silicon (Si) in Fd-3m, periodically ordered alloy containing 1 Pb_Si per 16 Si lattice sites, cell formula Si15Pb, SG F-43m, charge 0, shear plane (111), shear direction [11-2], other σij = 0
functional: r2SCAN meta-GGA
Cauchy shear stress τ under 21% shear deformation: 6.74 GPa
Cauchy shear stress τ under 24.5% shear deformation: 7.12 GPa
Cauchy shear stress τ under 28% shear deformation: 7.49 GPa
Cauchy shear stress τ under 31.5% shear deformation: 7.62 GPa
Cauchy shear stress τ under 35% shear deformation: 7.49 GPa
Cauchy shear stress τ under 38.5% shear deformation: 7.36 GPa

AlN in P63mc, ordered alloy with C on 1 of 8 Al sites, wurtzite structure, neutral Al7CN8 cell of symmetry P3m1, in shear on (10-10) along [-12-10], other stresses relaxed
functional: DFT (PBEsol)
Cauchy shear stress τ under 1.4% shear deformation: 1.52 GPa
Cauchy shear stress τ under 3.5% shear deformation: 3.79 GPa
Cauchy shear stress τ under 7% shear deformation: 7.43 GPa
Cauchy shear stress τ under 10.5% shear deformation: 10.8 GPa
Cauchy shear stress τ under 14% shear deformation: 13.6 GPa
Cauchy shear stress τ under 17.5% shear deformation: 15.6 GPa

copper (Cu) in Fm-3m, (111)[11-2] shear at a constant hydrostatic pressure of 8 GPa, other stress components relaxed, stress and strain relative to the hydrostatic state
functional: r2SCAN meta-GGA
Cauchy shear stress τ under 14% shear deformation: 2.64 GPa
Cauchy shear stress τ under 17.5% shear deformation: 2.42 GPa

gallium(III) oxide (Ga2O3) in C2/m, isostructural with β-Ga2O3, a > c > b, 104° between a and c, shear plane (100), shear direction [010], remaining stresses relaxed
functional: RPBE
Cauchy shear stress τ under 9.2% shear deformation: 7.69 GPa

niobium nitride (NbN) in Fm-3m, shear plane (001), shear direction [110], remaining stresses zero
functional: DFT (PBEsol)
remark: in r2SCAN the structure is unstable, or nearly so, even before it's strained
Cauchy shear stress τ under 17.5% shear deformation: 11.5 GPa
Cauchy shear stress τ under 21% shear deformation: 13.2 GPa
Cauchy shear stress τ under 24.5% shear deformation: 15.5 GPa
Cauchy shear stress τ under 28% shear deformation: 18.4 GPa
Cauchy shear stress τ under 31.5% shear deformation: 22.0 GPa
Cauchy shear stress τ under 35% shear deformation: 25.6 GPa

germanium (Ge) in Fd-3m, shear plane (001), shear direction [110], remaining stresses zero
functional: RPBE
Cauchy shear stress τ under 1.4% shear deformation: 0.73 GPa
Cauchy shear stress τ under 3.5% shear deformation: 1.81 GPa
Cauchy shear stress τ under 7% shear deformation: 3.49 GPa
Cauchy shear stress τ under 10.5% shear deformation: 5.00 GPa
Cauchy shear stress τ under 14% shear deformation: 6.36 GPa
Cauchy shear stress τ under 17.5% shear deformation: 7.43 GPa

titanium nitride (TiN) in Fm-3m, shear plane (110), shear direction [001], remaining stresses zero
functional: r2SCAN meta-GGA
remark: past the first instability in r2SCAN
Cauchy shear stress τ under 31.5% shear deformation: 56.8 GPa
Cauchy shear stress τ under 35% shear deformation: 60.9 GPa
Cauchy shear stress τ under 38.5% shear deformation: 63.2 GPa
Cauchy shear stress τ under 42% shear deformation: 62.2 GPa
Cauchy shear stress τ under 45.5% shear deformation: 59.7 GPa

carbon (C) in P6_3/mmc, layered graphitic form, fully relaxed shear deformation on the (0001)[2-1-10] slip system
functional: rev-vdW-DF2
remark: so low a stress is rough, and there may be a later peak
Cauchy shear stress τ under 17.5% shear deformation: 0.04 GPa

gallium arsenide (GaAs) in F-43m, periodically ordered alloy containing 1 P_As per 4 As lattice sites, cell formula Ga4As3P, SG P-43m, charge 0, shear plane (111), shear direction [11-2], other σij = 0
functional: RPBE
Cauchy shear stress τ under 21% shear deformation: 4.94 GPa
Cauchy shear stress τ under 24.5% shear deformation: 5.29 GPa
Cauchy shear stress τ under 28% shear deformation: 5.52 GPa
Cauchy shear stress τ under 31.5% shear deformation: 5.62 GPa
Cauchy shear stress τ under 35% shear deformation: 5.56 GPa
Cauchy shear stress τ under 38.5% shear deformation: 5.44 GPa

zirconium nitride (ZrN) in Fm-3m, shear plane (001), shear direction [110], remaining stresses zero
functional: r2SCAN meta-GGA
Cauchy shear stress τ under 1.4% shear deformation: 1.77 GPa
Cauchy shear stress τ under 3.5% shear deformation: 4.44 GPa
Cauchy shear stress τ under 7% shear deformation: 9.02 GPa
Cauchy shear stress τ under 10.5% shear deformation: 13.8 GPa
Cauchy shear stress τ under 14% shear deformation: 18.4 GPa
Cauchy shear stress τ under 17.5% shear deformation: 22.5 GPa

aluminum (Al) in Fm-3m, shear plane (001), shear direction [110], remaining stresses zero
functional: DFT (PBEsol)
Cauchy shear stress τ under 1.4% shear deformation: 0.52 GPa
Cauchy shear stress τ under 3.5% shear deformation: 1.27 GPa
Cauchy shear stress τ under 7% shear deformation: 2.50 GPa
Cauchy shear stress τ under 10.5% shear deformation: 3.61 GPa
Cauchy shear stress τ under 14% shear deformation: 4.48 GPa
Cauchy shear stress τ under 17.5% shear deformation: 5.11 GPa

molybdenum (Mo) in Im-3m, shear plane (123), shear direction [-1-11], remaining stresses zero
functional: RPBE
Cauchy shear stress τ under 1.4% shear deformation: 1.75 GPa
Cauchy shear stress τ under 3.5% shear deformation: 4.38 GPa
Cauchy shear stress τ under 7% shear deformation: 8.36 GPa
Cauchy shear stress τ under 10.5% shear deformation: 11.7 GPa
Cauchy shear stress τ under 14% shear deformation: 13.9 GPa
Cauchy shear stress τ under 17.5% shear deformation: 14.8 GPa